Computed values

BaSr2Tl3S3Cl3 [Cm], (001) plane strained biaxially by -2% | PBEsol | calculated min. direct gap 2.702 eV